With r²SCAN, we obtain for CaIrInGa (space group C2/m) an imaginary part of the interband dielectric function at 0.5 eV of 55, an imaginary part of the interband dielectric function at 0.75 eV of 32, an imaginary part of the interband dielectric function at 1 eV of 27, an imaginary part of the interband dielectric function at 1.25 eV of 22, an imaginary part of the interband dielectric function at 1.5 eV of 16 and an imaginary part of the interband dielectric function at 2 eV of 14. Calculations on Ni$_{3}$AgZn$_{4}$ (space group R-3m) with r²SCAN yield an imaginary part of the interband dielectric function at 3 eV of 11 and an imaginary part of the interband dielectric function at 5 eV of 5.0. Calculations on CuAsTe (space group C2/m) with r²SCAN yield an imaginary part of the interband dielectric function at 3 eV of 9.0 and an imaginary part of the interband dielectric function at 5 eV of 9.9. With r2SCAN+rVV10, we obtain for GaGe$_{2}$Bi (space group I-42d) an imaginary part of the interband dielectric function at 3 eV of 20 and an imaginary part of the interband dielectric function at 5 eV of 9.5.